Simulation summary

Ag2Cu4Al (space group R3m), (11-20)-oriented surface, 6.8 Å film
functional: mBEEF
remark: doubtful: it includes the strain energy of another functional's geometry
E_surf: 0.96 J/m^2

VOF (space group P41212), (001)-oriented surface, 6.1 Å film
functional: MACE-MPA-0 (machine-learned potential)
E_surf: 1.39 J/m^2

RhNiCu2 (space group I-4m2), (100)-oriented surface, 5.5 Å film
functional: hybrid DFT (HSE06)
remark: doubtful: it includes the strain energy of another functional's geometry
E_surf: 1.60 J/m^2

AuZn4Ga (space group P4/mmm), (110) surface, 7.3 Å film
functional: DFT (r2SCAN)
E_surf: 0.48 J/m^2

Fr2Se (space group Fm-3m), (110) surface, 6.0 Å film
functional: hybrid DFT (HSE06)
E_surf: 0.14 J/m^2

Rb2NaRuF6 (space group Fm-3m), (110)-oriented surface, 6.0 Å film
functional: DFT (r2SCAN)
remark: doubtful: the reference from which the result counts may be unsound
E_surf: 0.40 J/m^2

PtNiZn3 (space group C2/c), (110)-oriented surface, 8.2 Å film
functional: MACE-MPA-0 (machine-learned potential)
E_surf: 1.19 J/m^2

Ag4SnSb (space group P4/mmm), (110)-oriented surface, 10.5 Å film
functional: r2SCAN+D3(BJ)
E_surf: 0.64 J/m^2

Co2AgCu (space group I4/mmm), (100)-oriented surface, 5.3 Å film
functional: MACE-MPA-0 (machine-learned potential)
E_surf: 1.36 J/m^2

ordered TiIn0.8Al0.2 (space group P4/mmm), (101)-oriented surface, 11.6 Å film
functional: DFT (r2SCAN)
E_surf: 1.69 J/m^2

α-Cu2V2O7, (010)-oriented surface, 10.2 Å film
functional: DFT (r2SCAN)
remark: not the ground state
E_surf: 0.52 J/m^2

LaIr2GeP (space group P4/nmm), (100) surface, 4.1 Å film
functional: hybrid DFT (HSE06)
remark: doubtful: it includes the strain energy of another functional's geometry
E_surf: 1.28 J/m^2